## PbHg4S3Se2 (Imm2)
DFT-HSE06 results
computed smallest valence-to-conduction band gap at the same k-point: 0.733 eV

## C14H4S12 (P-1)
HSE06+D3(BJ) results
computed smallest valence-to-conduction band gap at the same k-point: 2.028 eV

## rutile SnO2, +2.25% shear strain between [110] and [001]
PBEsol+D3 results
computed smallest valence-to-conduction band gap at the same k-point: 0.394 eV
experiment: SnO2 (P42/mnm): band gap 3.6 eV (n-type)

## KMg4As3 (R-3m), on the lattice of KMg4Sb3
DFT-r2SCAN results
computed smallest valence-to-conduction band gap at the same k-point: 0.700 eV

## Cs2SF2Br4 (I4/mmm)
DFT-HSE06 results
computed smallest valence-to-conduction band gap at the same k-point: 2.646 eV
hole effective mass mh* harmonically averaged over directions: 1.482 m_0

## HP1-SiS2 (P21/c), -3.6% uniaxial strain along [001]
DFT (LDA) results
computed smallest valence-to-conduction band gap at the same k-point: 3.309 eV

## NaBa2Sr2B3N6 (Fmmm), on the lattice of NaSr2Pb2B3N6
DFT-HSE06 results
computed smallest valence-to-conduction band gap at the same k-point: 3.674 eV
hole effective mass mh* harmonically averaged over directions: 0.696 m_0

## ordered Cu2ZnSi0.5Ge0.5Se3Te (Pm)
B1WC results
computed smallest valence-to-conduction band gap at the same k-point: 0.874 eV

## CO2 (Pbcn), at 1 GPa
rVV10 results
computed smallest valence-to-conduction band gap at the same k-point: 6.308 eV

## Mg4SnTe4Se (Cm)
HSEsol results
computed smallest valence-to-conduction band gap at the same k-point: 2.098 eV

## Kr (Im-3m)
HSE06+D3 results
computed smallest valence-to-conduction band gap at the same k-point: 8.638 eV
experiment: Kr (solid, Fm-3m): band gap 11.7 eV

## C10H12N4O5S (P1)
HSE06+D3 results
computed smallest valence-to-conduction band gap at the same k-point: 4.349 eV

## tetragonal BaTiO3, -1.2% uniaxial strain along [110]
TASK results
computed smallest valence-to-conduction band gap at the same k-point: 2.998 eV
experiment: unstrained BaTiO3 (tetragonal, P4mm): smallest direct gap 3.05 eV (single crystal, 298 K, from k^2 extrapolation, optical absorption edge)

## PbHg2S3 (P3m1), on the lattice of PbCd2S3
DFT-r2SCAN results
computed smallest valence-to-conduction band gap at the same k-point: 0.797 eV

## Ag3AlGa2S6 (P31c)
SG4 results
computed smallest valence-to-conduction band gap at the same k-point: 1.301 eV

## SrCaMgPAs (Cmc21), +3.6% biaxial strain in the (100) plane, other dimensions held
DD-PBE0 results
computed smallest valence-to-conduction band gap at the same k-point: 1.806 eV

## HfZrPtSe6 (Cm)
DFT (LDA) results
computed smallest valence-to-conduction band gap at the same k-point: 0.594 eV

## Pb4CdS3Se2 (I4/mmm), -1.2% uniaxial strain along [001]
evGW0@r²SCAN results
computed smallest valence-to-conduction band gap at the same k-point: 1.017 eV

## Ag6PNbS8 (P-4m2)
DFT-r2SCAN results
computed smallest valence-to-conduction band gap at the same k-point: 1.862 eV

## CsLuCdSe3 (Cmcm), on the lattice of CsLuCdTe3
optB88-vdW results
computed smallest valence-to-conduction band gap at the same k-point: 1.694 eV

## LaF3 (P63/mmc), -1% uniaxial strain along [0001]
DFT-r2SCAN results
remark: doubtful: the pseudopotential, basis or grid may have caused an error
computed smallest valence-to-conduction band gap at the same k-point: 8.614 eV
experiment: unstrained LaF3 (P-3c1): band gap 10.0 eV (approximate value)

## ordered KTa0.75Nb0.25O3 (Im-3m), +2% biaxial strain in the (111) plane
DFT-HSE06 results
computed smallest valence-to-conduction band gap at the same k-point: 3.197 eV
E_strained − E_unstrained: 11.49 meV per atom
average in-plane stress (tensile positive): 7.399 GPa

## Si6H22N2O6P2 (P21/c)
r²SCAN+D3(BJ) results
computed smallest valence-to-conduction band gap at the same k-point: 4.436 eV

## Ba4Sn3O10 (I4/mmm)
DFT-HSE06 results
computed smallest valence-to-conduction band gap at the same k-point: 3.388 eV